## RuCoIrPtSi₈ (Pmm2), (001) in-plane biaxial strain of +1.2%
PET-OMat-S (machine-learned potential) results
volume: 15.1 Å³ per atom

## Ga₂AlP₃ (Imm2)
PET-OMat-S (machine-learned potential) results
volume: 20.9 Å³ per atom

## InGa2AlAs4 (P-4m2), -2.4% uniaxial strain along [100]
HSE06@PBE results
computed smallest direct gap: 1.093 eV

## huntite-type LaFe₃B₄O₁₂, (0001) in-plane biaxial strain of +0.75%
rSCAN results
remark: not the ground state
magnetic moment: 0.75 μB per atom

## Pt₃IrSi₄ (Cm), uniaxial strain ε = -1% along [001]
DFT-PBEsol results
density of states within about 0.4 eV of the Fermi level: 0.218 states/eV per atom
energy relative to the unstrained cell: 1.061 meV/atom
uniaxial stress, positive in tension: -2.291 GPa

## Li₄Cl₃Br (C2/m), (010) in-plane biaxial strain of +1.2%
PBE0@PBE results
computed band gap: 7.43 eV

## Pd2Si (P63/mmc), at 16 GPa
rSCAN results
density of states within about 0.2 eV of the Fermi level: 0.373 states/eV per atom

## BaSnHf₂O₆ (P4/mmm)
DFT-PBEsol results
volume: 14.0 Å³ per atom

## cubic K₂SiF₆, uniaxial strain ε = +0.8% along [001]
r2SCAN+D3(BJ) results
electron effective mass: 0.57 electron masses

## InCu₇O₄ (C2/m), (001) in-plane biaxial strain of +2.25%
DFT-r2SCAN results
volume: 14.2 Å³ per atom

## BaHfSiCl (R3m)
DFT-PBE results
density of states within about 0.2 eV of the Fermi level: 0.537 states/eV per atom
mean Fermi velocity: 3.974 10⁵ m/s

## HfSiO₄ (F4̄3m), uniaxial strain ε = -3.6% along [111]
GW (G0W0@PBE) results
computed band gap: 7.05 eV
experimental value: unstrained HfSiO4 (amorphous): band gap 6.0 eV

## Be₂Zn₃S₄Se (R3m)
DFT-r2SCAN results
lowest optical phonon at the zone centre (negative if imaginary): 48.98 cm⁻¹
mean electronic relative permittivity: 5.423
long-wavelength refractive index (mean over directions): 2.329
birefringence (extraordinary less ordinary index): 0.028

## CoBr2, sheet
PET-OMat-S (machine-learned potential) results
remark: without LO-TO splitting
highest zone-center phonon: 190 cm⁻¹

## WMoSe₃Te (P3m1), (0001) in-plane biaxial strain of -3.6%
r2SCAN+D3(BJ) results
computed band gap: 0.80 eV

## BaGa₂H₂ (P3̄m1)
optB88-vdW results
density of states within about 0.2 eV of the Fermi level: 0.057 states/eV per atom